When Sb2Te3 (Pnma) is calculated with PBE+D3(BJ), the hole effective mass (harmonic mean over directions) is 1.187 m0. In experiments on Sb2Te3 (R-3m), the hole mass is 0.34 m_e (300 K). We ran DFT (PBEsol) on Na (Im-3m) and found that its polycrystalline Poisson's ratio ν (Hill average) is 0.335. When it is measured, the Poisson's ratio is 0.32 (bcc, polycrystal, derived from measured elastic moduli).